Calculated properties

crystal	case	functional	remark	result
gas-phase reaction La(NEtMe)3 + NH3 → La(NH2)(NEtMe)2 + HNEtMe	-	PBE0-D3(BJ)	not checked against measurements	enthalpy of reaction at 298 K 1.1 kJ/mol; entropy change of the reaction at 298 K and 1 bar 32 J/(mol K)
the intermediate in the aqueous oxidation of the Si-H bond of SiH2(GeH3)-H (a cluster model of SiGe) by HO2⁻	3 further explicit waters, etchant at 1 mol/L, multistep oxidation; at this point: adduct	ωB97M-V/SMD//B3LYP-D4	-	bond order (Wiberg) of the Si–H linkage to the departing fragment 0.87; intrinsic atomic orbital (IAO) charge on the Si center 0.71 e; IAO charge q(H) of the leaving atom -0.19 e; Si–O Wiberg index for the newly created bond 0.41
one Ti atom on free-standing single-layer h-BN with a one-ring hole of six atoms, mono-H-terminated at its 6 rim atoms	-	RPBE on r2SCAN+rVV10 geometries	the same calculation in r2SCAN+rVV10 missed its lab check	E_sheet + E_free atom − E_sheet+atom at the most stable site 0.48 eV; energy of the lowest-energy site referenced to the adatom on the pristine sheet -0.11 eV
the gas-phase dissociation MoO2(Me-amd)⁻ → MoO(Me-amd) + O⁻	Me-amd: N,N'-dimethylacetamidinato	ωB97M-V//ωB97X-D3(BJ)	not checked against measurements	reaction energy for dissociation at 0 K 6.38 eV
the reaction Mo((CH3)3CN)2(NH3)* → Mo((CH3)3CN)(NH3)* + (CH3)3CN* on Mo/N-terminated β-Mo2N(001)	-	r2SCAN+rVV10//rev-vdW-DF2	the same calculation in rev-vdW-DF2 missed its lab check; the program warned about an electronic state	activation energy from the adsorbed reactant 1.42 eV
low-density a-InGaZnO₄ model with ρ = 5.53 g·cm⁻³	In atom (neighbours O at 2.04, 2.06, 2.11, 2.23 and 2.29 Å; nearest metal In at 3.19 Å; 2.81 Å from the defect) at interstitial H (charge 0; as H on metal; nearest metals In at 2.1 Å, In at 2.7 Å, In at 2.8 Å, Zn at 3.0 Å and In at 3.4 Å)	r²SCAN	a learned potential made the glass; this method's Ga and In couplings were 30 to 70% too small in two measured radicals; the isotropic part lacks core polarization; this form is never the stable one in HSE06	¹¹⁵In hyperfine tensor average (A_xx + A_yy + A_zz)/3 -56.3 MHz; weakest principal hyperfine coupling to the indium-115 nucleus -53.8 MHz; ¹¹⁵In A-tensor principal value (middle by absolute value) -57.3 MHz; largest-magnitude principal value of the ¹¹⁵In hyperfine tensor -57.7 MHz
heavily P-doped 4H-SiC (P6_3mc) with 2.08% substitution on the C sublattice (1.0×10²¹ cm⁻³)	periodically repeated neutral dopants, h site coordinated by 4 Si, r2SCAN lattice constants of the pristine host, site symmetry 3m, no SOC	HSE06 on r2SCAN geometries	not checked against measurements; another form is close in energy, and other methods may prefer it	doping-induced shift of the lowest level of the split conduction band edge -0.323 eV; spectral weight carried by the lowest level arising from the conduction-band-edge splitting 27 %; shift of the second-lowest split CBM level upon doping -0.045 eV; spectral weight of the second-lowest sublevel of the split CBM 73 %
the reaction MoCl3* → MoCl2* + Cl* on Si-terminated Mo5Si3(110)	-	rev-vdW-DF2	-	Mo-Cl bond length in the transition state (breaking bond) 3.94 Å; ν‡ (magnitude of the imaginary frequency, fixed slab) 67 cm⁻¹; net Bader charge of the adsorbate at the transition state -1.40 e; ZPE correction to E_a,fwd -0.01 eV
undercoordinated C atom substituting for Si in the topmost layer and bonded only to three C near the boundary between SiO₂ and the polar faces of 4H-SiC (model 4)	0.9 Å into the 4H-SiC from interface 1, the Si face, (0001), of 4H-SiC against SiO2, total charge 0, reaction: C-H + HF → C-F + H2	r2SCAN+rVV10	one path at one site in one model; an end point may not be fully relaxed; more than one step, with one saddle converged; a lower spin state wasn't relaxed; not checked against measurements	energy of the transition state with respect to a lone neutral passivated site and a free HF molecule 3.82 eV
monoclinic zirconium dioxide	copper replacing zirconium, charge 0, spin 1/2, about C1 symmetry, nucleus: Cu with 4 O at 1.81 to 1.89 Å, part of the defect, 3.07 Å from the atom with the most spin	r2SCAN on HSE06 geometries	not checked against measurements	nuclear quadrupole coupling constant e²qQ/h of ⁶³Cu 80.8 MHz
C₂H₂* → CHC* + H* on I-precovered Al/Ni-terminated NiAl(110) (3.2 I/nm²)	simulation cell of 0.94 nm² in the surface plane	harmonic transition-state theory on optB88-vdW//rev-vdW-DF2	the same calculation in rev-vdW-DF2 missed its lab check on clean surfaces' barriers; the barrier may be too high, as the path starts above the reactants' lowest state	lg(k_fwd/s⁻¹) at 200 °C -1.8; lg(k_fwd/s⁻¹) at 300 °C 0.9; lg(k_fwd/s⁻¹) at 400 °C 2.8; log₁₀(k_−1/s⁻¹), reverse step, per site with θ = 1 for each reacting adsorbate, T = 300 °C 4.6
bare Ru(0001)	reaction Ru(chd)(CO)3 → Ru(chd)(CO)2* + CO* (Ru(chd)(CO)3 = tricarbonyl(1,3-cyclohexadiene)ruthenium) at a full inhibitor layer of ethanol (bound by EtOH → C2H5O* + ½ H2; 5.7 per nm²), 1.57 nm² cell	optB88-vdW//r2SCAN+rVV10	not checked against measurements; the inhibitors move aside, over an unknown barrier; the top may be a constrained point on the way into the layer	transition-state energy referenced to the reactants at infinite separation 0.24 eV; transition-state energy difference between the inhibited and uninhibited surfaces (inhibited − uninhibited, each at its best site) 3.47 eV